Computed values

GaF3(01-12) slab with one more GaF3 unit, reaction GaCl* + F* + SiCl4(g) → GaCl2* + SiFCl3(g) at the added Ga atom (originally bonded to 6 F), 2.01 nm² cell by r²SCAN+rVV10 (remark: not checked against measurements) → reaction energy of the ligand's uptake -0.68 eV
adsorbate-free wurtzite ZnO(10-10), reaction Zn* + CH3OH(g) → Zn(OCH3)* + H* (on O) at a top Zn atom (originally bonded to 3 O), 1.34 nm² cell by HSE06-D3(BJ)//r²SCAN+rVV10 (remark: not checked against measurements; a state may be metastable) → reaction energy of the ligand's uptake -1.21 eV
adsorbate-free amorphous Al2O3, reaction Al(OCH3)* + CH3OH(g) → Al(OCH3)2* + H* (on O) at a top Al atom (originally bonded to 3 O), 1.11 nm² cell by RPBE//r²SCAN+rVV10 (remark: not checked against measurements; one patch of a glass that a learned potential made) → reaction energy of the ligand's uptake -1.24 eV
Cr2O3(01-12) at zero adsorbate coverage, reaction Cr(acac)* + Hacac(g) → Cr(acac)2* + H* (on O) at a top Cr atom (originally bonded to 5 O), 1.32 nm² cell by RPBE//r²SCAN+rVV10 (remark: not checked against measurements; a state may be metastable; crowded by its periodic images) → reaction energy of the ligand's uptake 0.07 eV
fluorinated m-HfO2(-111) with 18.3 F/nm², reaction Hf(NMe2)* + F* + HNMe2(g) → Hf(NMe2)2* + HF(g) at a top Hf atom (originally bonded to already come out onto the surface, 6.3 Å from its site, and has 6 F), in a rebuilt form of the surface, 1.31 nm² cell by HSE06-D3(BJ)//r²SCAN+rVV10 (remark: not checked against measurements; the surface has many rebuilt forms, and lower ones may exist; the surface is metastable, as it has a lower form) → reaction energy of the ligand's uptake 1.09 eV
β-ZrF4(100) carrying one extra ZrF4 formula unit, reaction Zr(hfac)2* + F* + Hhfac(g) → Zr(hfac)3* + HF(g) at the added Zr atom (originally bonded to 6 F), 1.54 nm² cell by rev-vdW-DF2//r²SCAN+rVV10 (remark: not checked against measurements; crowded by its periodic images) → reaction energy of the ligand's uptake -0.06 eV
fivefold-coordinated site on ScF3(100), reaction ScBr* + F* + SiBr4(g) → ScBr2* + SiFBr3(g) at a top Sc atom (originally bonded to 5 F), 1.62 nm² cell by ωB97M-V//r²SCAN+rVV10 (remark: not checked against measurements; a state may be metastable) → reaction energy of the ligand's uptake -0.51 eV
unmodified β-Ga2O3(010) surface, reaction Ga(CF3COO)* + CF3COOH(g) → Ga(CF3COO)2* + H* (on O) at a top Ga atom (originally bonded to 3 O), 1.37 nm² cell by RPBE//r²SCAN+rVV10 (remark: not checked against measurements; a state may be metastable; the surface is metastable, as it has a lower form) → reaction energy of the ligand's uptake -1.57 eV
amorphous HfO2 with 6.7 F per nm², reaction Hf* + F* + CH3OH(g) → Hf(OCH3)* + HF(g) at a top Hf atom (originally bonded to 5 F and 1 O), 1.19 nm² cell by ωB97M-V//r²SCAN+rVV10 (remark: not checked against measurements; one patch of a glass that a learned potential made; the surface is metastable, as it has a lower form) → reaction energy of the ligand's uptake 0.01 eV
alpha-AlF3 (01-12) slab with one surplus AlF3 formula unit on the surface, reaction Al(hfac)2* + F* + Hhfac(g) → Al(hfac)3* + HF(g) at the added Al atom (originally bonded to 5 F), 1.92 nm² cell by rev-vdW-DF2//r²SCAN+rVV10 (remark: not checked against measurements; a state may be metastable; crowded by its periodic images) → reaction energy of the ligand's uptake 0.10 eV
ZnF2(110) surface, reaction Zn* + PMe3(g) → Zn(PMe3)* at a top Zn atom (originally bonded to 5 F), 1.65 nm² cell by RPBE//r²SCAN+rVV10 (remark: not checked against measurements) → reaction energy of the ligand's uptake -0.79 eV
CoCl2(10-14) surface, reaction CoI* + Cl* + HI(g) → CoI2* + HCl(g) at a top Co atom (originally bonded to 5 Cl), 1.49 nm² cell by r²SCAN+rVV10 (remark: not checked against measurements) → reaction energy of the ligand's uptake -0.12 eV